Calculated properties

We ran PET-OMat-S (machine-learned potential) on GeSb2Se2Te2 in R3m (remark: doubtful: it includes the strain energy of another functional's geometry) and found that its energy of formation is -0.14 eV per atom.
When a (0 1 0)-oriented ordered WGe0.5Si1.5 surface in No. 38 (d_slab = 4.6 Å) is calculated with DFT (PBE), the work function is 4.62 eV.
When Pt substituting for Ni in NiTi2 in Fm-3m (1 in 8) is calculated with DFT (PBEsol), the lattice constant a is 5.805 Å, the mean distance from the doped site to its 8 nearest neighbours is 2.600 Å and the change in volume per atom is 1.925 %.
When a (0 0 1)-oriented Ag4WO4 surface in No. 139 (d_slab = 9.7 Å) is calculated with r2SCAN meta-GGA, the electron affinity is 3.73 eV.